DFT results

Formula	Space group	Method	r2SCAN-calculated ε$_{inf}$
orthorhombic BeGaAsTe	P222$_1$	r2SCAN meta-GGA	9.04
hexagonal Rb$_2$ZnSiH$_6$	P6$_3$mc	r2SCAN meta-GGA	2.62